Simulation summary

Crystal & Space group & Theory & Result \\
\hline
Sc6Zr3In & P21/m & r2SCAN & ρλ product along the least favorable axis 91.8 ×10⁻¹⁶ Ω m²; transport spin polarization P_t -7 % \\
cesium yttrium tin telluride CsYSnTe3 & P2_1/m & r2SCAN+rVV10 & number of 5p electrons per cesium atom in filled states 6.0; centroid of the occupied Cs 5p PDOS (E_VBM = 0) -8.93 eV; number of 4d electrons per yttrium atom in filled states 1.8; number of 5s electrons per tin atom in filled states 1.7; centroid of the occupied Sn 5s PDOS (E_VBM = 0) -6.48 eV; number of 5p electrons per tin atom in filled states 2.2 \\